Simulation summary

According to GGA-PBEsol, cubic ScPb2TaO6 (Fm-3m) has a V/N of 13.3 Å³ per atom.

At the rev-vdW-DF2 level, Ge2SiC (P3m1, no. 156) (pressurized to 0.5 GPa) shows a V/N of 16.4 Å³ per atom.

At the vdW-DF-cx level, WSSe (R3m, no. 160) shows a V/N of 18.8 Å³ per atom.

At the GGA-PBEsol level, Li5Ca (P6/mmm, no. 191) shows a V/N of 24.4 Å³ per atom.